First-principles data

compound; symmetry; theory; average volume per atom [Å3/atom]
InGeTe3; P-31m; rVV10; 33
Bi2CoLa4; Cmmm, #65; SevenNet-0 (machine-learned potential); 31
Au4Pd4PtBa3; P2, #3; PET-OMat-S (machine-learned potential); 22
PtSn2Se6; C2/m, #12; r²SCAN+rVV10; 25